First-principles data

HSE06 ΔSCF on r²SCAN+rVV10 geometries predicts that an O atom (in CHO2; bonded to C, and to Ga of the surface; accepting an H bond from O) of reacted HCOOH (split into CHO2 (on Ga) and H (on O)) on OH-terminated β-Ga₂O₃(010) with 5.8 terminal and 5.8 bridging hydroxyls per nm² (surface coverage 0.73 nm⁻²) (remark: not checked against measurements; other products may be lower) has an O 1s binding energy shift relative to O bonded to C in gas-phase HCOOH of -1.72 eV.
HSE06 ΔSCF gives an O atom (bonded to 1 Ga at 1.95 Å, 1 W at 1.96 Å and 1 Zn at 2.00 Å; bonded to the added W; 1.6 Å into the amorphous InGa3Zn2O8 from the interface) at W on Ga's site with added H (charge +4; 2.5 Å into the amorphous InGa3Zn2O8 from the interface) in a stack of amorphous Al2O3 on amorphous InGa3Zn2O8 (remark: atoms' shifts narrowly missed their lab check; one small model of the interface; includes a wider rearrangement of the stack; an unsure alignment; a lower structure may be missing) an O 1s binding energy shift with respect to the same atom without the defect of 1.15 eV.
PBEsol ΔSCF on r²SCAN+rVV10 geometries gives an O atom (in HO2; bonded to O, and to Si of the surface) of reacted O2 (turned into HO2 (with H from the slab, on Si)) on β-Si3N4(0001) with 6.0 Si-H and 6.0 NH per nm² (surface coverage 0.67 nm⁻²) (remark: not checked against measurements; other products may be lower; less sure, as electrons probably drifted into a level that the hole pulls down) an O 1s core-level shift with respect to O bound to 2 H atoms in gaseous H₂O of -2.59 eV.
r²SCAN ΔSCF predicts that an O atom (neighbours Ga at 1.88 Å (which has 4 O), Ga at 1.92 Å (4 O), Ga at 1.95 Å (5 O); 2.45 Å from the defect) at an O vacancy holding one H (charge -1; as H on metal; the missing O was bonded to 2 Ga and 1 Zn; nearest metals Ga at 1.3 Å, Ga at 1.7 Å, Zn at 2.1 Å, Ga at 3.0 Å and Ga at 3.5 Å) in amorphous In-Ga-Zn oxide (In:Ga:Zn = 1:4:1) (remark: not checked against measurements; a learned potential made the glass; metals trap two of the electrons, and in HSE06 such forms are almost never as stable as charge +1; without the cell's charged background, about 0.2 eV higher per unit of positive charge) has an O 1s BE shift vs. mean O BE of the defect-free film of 0.62 eV.
HSE06 ΔSCF predicts that an O atom (bonded to 1 H at 0.97 Å and 3 Al at 1.91 to 1.99 Å; bonded to the added H; 4.6 Å into the amorphous Al2O3 from the interface) at an O vacancy with added H and F (charge +2; 1.5 Å into the amorphous Al2O3 from the interface) in a stack of amorphous Al₂O₃ film on amorphous In₃GaZn₂O₈ (remark: atoms' shifts narrowly missed their lab check; one small model of the interface; includes a wider rearrangement of the stack) has an O 1s chemical shift from the average binding energy in the bulk-like region of the amorphous Al₂O₃ in the absence of the defect of 2.43 eV.
LAK ΔSCF on r²SCAN geometries gives an O atom (bonded to 4 Hf at 2.09 to 2.48 Å; 2.5 Å from the defect's centre; 4.2 Å into the monoclinic HfO2(010) from the electrode's outer plane) at an O vacancy (4.4 Å into the monoclinic HfO2(010) from the electrode's outer plane) in a stack of monoclinic HfO2(010) between TiN(001) electrodes (remark: atoms' shifts narrowly missed their lab check; one small model of the interface; the stack has a lower, rebuilt form; the shift's zero is unsure by a few tenths of an eV) an O 1s binding energy shift referenced to the average in defect-free monoclinic HfO₂(010) at 3–5.5 Å from the metal of 0.27 eV.
LAK ΔSCF on r²SCAN geometries predicts that an O atom (bonded to 2 Zr at 1.98 to 2.39 Å and 1 Ti at 1.99 Å; 2.7 Å from the defect's centre; 2.1 Å into the monoclinic ZrO2(010) from the electrode's outer plane) at Cl on N's site (in the electrode's outer plane) in a stack of MIM structure with a monoclinic ZrO₂(010) dielectric, TiN(001) electrodes and 5.5 × 10¹⁴ cm⁻² of excess O (remark: atoms' shifts narrowly missed their lab check; one small model of the interface) has an O 1s binding energy shift with respect to the same atom without the defect of -0.22 eV.
r²SCAN ΔSCF on r²SCAN+rVV10 geometries gives an O atom (in C3H8AlO2; bonded to H and Al; accepting an H bond from O) of the adsorbed product of the step O-AlMe(OiPr)* + H2O → O-Al(OH)(OiPr)* + CH4 (earlier: AlMe2(OiPr) monomer binds at O-H and loses Me as CH4) on hydroxylated hexagonal La₂O₃(0001) surface at a coverage of 10.0 OH nm⁻² (surface coverage 0.83 nm⁻²) (remark: its lab check passed, but had no case like this; one of several forms of this termination; the surface is metastable, as it has a lower form; the substrate's O line converged slowly; the product may have lower forms; a little less sure, as it converged slowly) an O 1s BE shift from the substrate signal of 3.70 eV and an O 1s final-state shift vs. the substrate line of 2.30 eV.
r²SCAN ΔSCF gives an O atom (neighbours In at 2.12 Å (which has 5 O), In at 2.13 Å (5 O), In at 2.42 Å (5 O), In at 2.49 Å (6 O); 2.44 Å from the defect) at an O vacancy (charge +2; the missing O was bonded to 4 In; nearest metals In at 2.4 Å, In at 2.4 Å, In at 2.7 Å, In at 2.9 Å and Zn at 3.6 Å) in amorphous ternary oxide containing indium and zinc in a mole ratio of 2 to 1 (remark: not checked against measurements; a learned potential made the glass; without the cell's charged background, about 0.2 eV higher per unit of positive charge) an O 1s BE shift vs. mean O BE of the defect-free film of 0.05 eV.
HSE06 ΔSCF on r²SCAN geometries gives an O atom (of a hydroxyl; neighbours Zn at 2.01 Å (which has 4 O), In at 2.08 Å (5 O), Zn at 2.30 Å (5 O); H at 1.000 Å; 1.0 Å from the defect) at interstitial H (charge -1; as a hydroxyl; nearest metals Zn at 2.5 Å, Zn at 2.6 Å, In at 2.7 Å, In at 2.7 Å and In at 2.8 Å) in amorphous ternary oxide containing indium and zinc in a mole ratio of 5 to 1 (remark: a learned potential made the glass; it may ionize in a larger cell; metals trap two of the electrons, and in HSE06 such forms are almost never as stable as charge +1; without the cell's charged background, about 0.2 eV higher per unit of positive charge) an O 1s BE shift vs. mean O BE of the defect-free film of 0.37 eV.
r²SCAN ΔSCF on HSE06 geometries predicts that an added O atom (bonded to 1 O at 1.46 Å, 1 Hf at 2.10 Å and 1 Zn at 2.18 Å; 0.5 Å into the amorphous HfO2 from the interface) at interstitial O (charge 0; 0.5 Å into the amorphous HfO2 from the interface) in a stack of amorphous HfO₂ film on amorphous InGaZnO₄ (remark: atoms' shifts narrowly missed their lab check; one small model of the interface) has an O 1s chemical shift from the average binding energy in the bulk-like region of the amorphous HfO₂ in the absence of the defect of 2.19 eV.
r²SCAN ΔSCF on r²SCAN+rVV10 geometries predicts that an O atom (in CHO2; bonded to C; accepting 2 H bonds from O) of reacted HCOOH (split into CHO2 (on Hf) and H (on O)) on hydroxylated monoclinic HfO₂ (001) facet with 7.6 μ-OH groups per nm² (surface coverage 0.95 nm⁻²) (remark: not checked against measurements; other products may be lower) has an O 1s binding energy shift relative to O bonded to C in gas-phase HCOOH of -1.91 eV, an initial-state term of ΔEB(O 1s) relative to O attached to C in HCOOH gas of -0.08 eV and a final-state contribution to the O 1s core-level shift relative to O bonded to C in gas-phase HCOOH of -1.83 eV.
PBEsol ΔSCF on r²SCAN+rVV10 geometries predicts that an O atom (in CO; bonded to C, and to 3 Ta of the surface) of reacted CO2 (split into CO (on Ta) and O (on Ta)) on clean Ta(110) surface (surface coverage 0.81 nm⁻²) (remark: not checked against measurements; other products may be lower) has a ΔBE(O 1s) vs. O bonded to C in CO₂(g) (adsorbate-free surface work function Φ added) of -4.01 eV.
r²SCAN ΔSCF on HSE06 geometries gives an O atom (bonded to 2 Si at 1.61 to 1.62 Å with an angle of 163°; 2.7 Å from the defect's centre; 0.6 Å into the amorphous Si4O5N2 from the interface) at a regular Si-Si bond with added O (charge 0; 0.9 Å into the Si from the interface) in a stack of Si₄O₅N₂ film on the Si(001) substrate (remark: atoms' shifts narrowly missed their lab check; one small model of the interface) an O 1s binding energy shift with respect to the same atom without the defect of 0.04 eV.
PBEsol ΔSCF on r²SCAN+rVV10 geometries predicts that an O atom (bonded to O and Si of the surface) of reacted atomic O (turned into HO2 (with OH from the slab, on Si)) on α-quartz SiO2(10-10) with 7.6 vicinal silanols per nm² (coverage 0.76 per nm²) (remark: not checked against measurements; other products may be lower; less sure, as electrons probably drifted into a level that the hole pulls down) has an O 1s core-level shift with respect to O bound to 2 H atoms in gaseous H₂O of -0.49 eV.
PBEsol ΔSCF on HSE06 geometries gives an O atom (bonded to 2 Si at 1.61 Å with an angle of 140°; 3.8 Å from the defect's centre; 3.5 Å into the amorphous SiO2 from the interface) at a Si dangling bond (backed by three Si, a centre of the Pb family) with added F (charge 0; 0.3 Å into the Si0.75Ge0.25 from the interface) in a stack of SiO₂ on Si₀.₇₅Ge₀.₂₅(110) pseudomorphic to Si (remark: atoms' shifts narrowly missed their lab check; one small model of the interface) an O 1s binding energy shift with respect to the same atom without the defect of -0.07 eV, an O 1s chemical shift due to initial-state effects, relative to the same atom in the defect-free system of -0.10 eV and a final-state relaxation contribution to the O 1s BE shift vs. the same atom with no defect of 0.03 eV.
PBEsol ΔSCF on r²SCAN geometries gives titanium on the hafnium site adjacent to a hafnium vacancy in zircon-type hafnium silicate (charge 0, atom: O with 1 O at 1.49 Å and 1 Si at 1.70 Å, 1.9 Å from the defect) (remark: such values missed their lab check; less sure, as charge may have moved towards the hole) an O 1s core-level binding energy shift from the defect-free crystal of 1.61 eV.
LAK ΔSCF on r²SCAN geometries predicts that a random atom in non-crystalline In–Ga–Zn oxide with [In]:[Ga]:[Zn] = 5:1:3 (without defects) (remark: not checked against measurements; a learned potential made the glass) has a mean core-level binding-energy shift ΔEB of O 1s (8 sites bonded to 3 In and 1 Zn, zero at the O average of the defect-free film) of -0.13 eV, a mean O 1s core-level binding-energy shift over the 3 sites bonded to 1 In, 1 Ga and 2 Zn (relative to the O mean in the defect-free film) of 0.25 eV, a mean core-level binding-energy shift ΔEB of O 1s (3 sites bonded to 1 In and 3 Zn, zero at the O average of the defect-free film) of -0.06 eV, a mean shift in Zn 2p core-electron binding energy (ΔCEBE) across 12 sites, measured from the zinc average in the defect-free film of -0.06 eV and a XPS binding-energy shift of Zn 2p from the zinc average in the defect-free film (lowest value among 12 sites) of -0.39 eV.
LAK ΔSCF on r²SCAN geometries gives an O atom (neighbours Ga at 1.82 Å (which has 4 O), Ga at 1.83 Å (4 O), Zn at 2.03 Å (4 O)) in amorphous ternary oxide containing gallium and zinc in a mole ratio of 2 to 1 (pristine structure from quench run 3) (remark: not checked against measurements; a learned potential made the glass) an O 1s BE shift vs. mean O BE of the defect-free film of 0.05 eV.
HSE06 ΔSCF on r²SCAN geometries gives an O atom (of a hydroxyl; neighbours Ga at 1.83 Å (which has 4 O), Zn at 2.11 Å (5 O), In at 2.47 Å (4 O); H at 1.015 Å; 1.02 Å from the defect) at interstitial H (charge -1; as a hydroxyl; nearest metals Ga at 2.3 Å, Zn at 2.6 Å, Ga at 2.6 Å, In at 2.8 Å and In at 2.8 Å) in non-crystalline In–Ga–Zn oxide with [In]:[Ga]:[Zn] = 2:1:3 (remark: a learned potential made the glass; metals trap two of the electrons, and in HSE06 such forms are almost never as stable as charge +1; includes a lasting rearrangement of the glass; without the cell's charged background, about 0.2 eV higher per unit of positive charge) an O 1s BE shift vs. mean O BE of the defect-free film of 0.81 eV.
HSE06 ΔSCF on r²SCAN geometries gives an O atom (of a hydroxyl; neighbours Zn at 1.96 Å (which has 4 O), Zn at 2.01 Å (4 O), Zn at 2.09 Å (4 O); H at 0.974 Å; 0.97 Å from the defect) at an O vacancy holding two H (charge +2; as one H on metal and a hydroxyl; the missing O was bonded to 2 Ga and 1 Zn; nearest metals Ga at 1.8 Å, Zn at 2.2 Å, Ga at 2.9 Å, Zn at 3.1 Å and Ga at 3.2 Å) in amorphous ternary oxide containing gallium and zinc in a mole ratio of 1 to 1 (remark: a learned potential made the glass; without the cell's charged background, about 0.2 eV higher per unit of positive charge) an O 1s BE shift vs. mean O BE of the defect-free film of 1.31 eV.
HSE06 ΔSCF on r²SCAN geometries gives an O atom (of a hydroxyl; neighbours Zn at 2.05 Å (which has 5 O), In at 2.21 Å (5 O), In at 2.50 Å (7 O); H at 0.979 Å; 0.98 Å from the defect) at interstitial H (charge -1; as a hydroxyl; nearest metals Zn at 2.6 Å, In at 2.9 Å, In at 2.9 Å, Ga at 3.0 Å and In at 3.1 Å) in non-crystalline In–Ga–Zn oxide with [In]:[Ga]:[Zn] = 3:1:1 (remark: a learned potential made the glass; it may ionize in a larger cell; metals trap two of the electrons, and in HSE06 such forms are almost never as stable as charge +1; without the cell's charged background, about 0.2 eV higher per unit of positive charge) an O 1s BE shift vs. mean O BE of the defect-free film of 0.32 eV.
PBEsol ΔSCF on r²SCAN geometries predicts that lanthanum on the hafnium site adjacent to an oxygen vacancy in ordered Hf₀.₅Zr₀.₅O₂ (Pc, #7) (polar orthorhombic phase, Hf and Zr in alternate (001) planes, charge +1, on the O site with 2 Hf at 2.04 to 2.13 Å and 1 Zr at 2.17 Å, atom: O with 2 Zr at 2.11 to 2.24 Å, 1 Hf at 2.15 Å and 1 La at 2.44 Å, 2.4 Å from the defect) (remark: such values missed their lab check) has a ΔEB(O 1s) relative to the same site in the perfect lattice of -0.27 eV and an O 1s core-level shift with respect to the site-averaged pristine bulk value of -0.04 eV.
HSE06 ΔSCF predicts that an O atom (bonded to 3 Al at 1.74 to 1.92 Å; 2.2 Å from the defect's centre; 5.0 Å into the amorphous Al2O3 from the interface at the Si face (0001) of 4H-SiC) at an O vacancy (charge +2; 5.3 Å into the amorphous Al2O3 from the interface at the C face (000-1) of 4H-SiC) in a stack of Al₂O₃/4H-SiC(0001) interface (remark: atoms' shifts narrowly missed their lab check; one small model of the interface; includes a wider rearrangement of the stack; not converged with the cell's size) has an O 1s chemical shift from the average binding energy in the bulk-like region of the amorphous Al₂O₃ in the absence of the defect of 0.98 eV.